Computed values

Formula & Space group & Theory & Remark & Result \\
\hline
K2Na(O2)2 & Ibam & r2SCAN & the magnetic order is undecided & net spin moment 0.14 μ_B/atom \\
MoVFeO₇ & P1̄, triclinic & r2SCAN+U & - & formation energy per atom -2.00 eV/atom \\
CoO₂ (cobalt dioxide) & C2/m, monoclinic & r2SCAN+U+rVV10 & - & energy of the lowest non-altermagnetic order relative to the lowest altermagnetic order -13.3 meV per magnetic atom \\
NiRbAs & C2/m, monoclinic & PBEsol+DMFT at 600 K with a fixed double counting, paramagnetic & - & E_g (DMFT, paramagnetic) 0.0 eV; mass enhancement m*/m from DFT+DMFT 1.32; γ_DMFT per f.u. 9.1 mJ/(mol K²); DMFT instantaneous local magnetic moment 1.017 μB; long-time μ_loc (DMFT) 0.15 μB \\
V₃MgO₇ & Pnma, orthorhombic & r2SCAN+U & - & B_0 80 GPa \\
MgSb₂P₂O₁₀H₂ & P1, triclinic & r2SCAN & - & formation energy per atom -1.94 eV/atom \\
ZnHf₂ & I4/mmm, tetragonal & r2SCAN & - & V/N 19.5 Å³ per atom \\
VY₂O₅ & C2/c, monoclinic & HSE06 & - & V/N 14.1 Å³ per atom \\